We ran r2SCAN on Ti2Sn(10-10) (P63/mmc) (4.1 Å slab) and found that its mean nearest-neighbour (NN) spacing is 2.779 Å, its slab thickness d between the centres of the outermost atoms is 3.086 Å and its shortest interatomic distance is 2.764 Å.
We ran r2SCAN on Nb5W4Mo(101) (P4/mmm) (12.6 Å slab) and found that its mean nearest-neighbour (NN) spacing is 2.704 Å, its slab thickness d between the centres of the outermost atoms is 11.68 Å and its shortest interatomic distance is 2.571 Å.
When AgCd2AlSe4(100) (I-42m) (9.0 Å slab) is calculated with HSE06, the mean nearest-neighbour (NN) spacing is 2.449 Å, the slab thickness d between the centres of the outermost atoms is 9.355 Å and the shortest interatomic distance is 2.332 Å.
We ran r2SCAN on CrRh3(11-20) (P-6m2) (6.6 Å slab) (remark: doubtful) and found that its mean nearest-neighbour (NN) spacing is 2.538 Å, its slab thickness d between the centres of the outermost atoms is 6.038 Å and its shortest interatomic distance is 2.473 Å.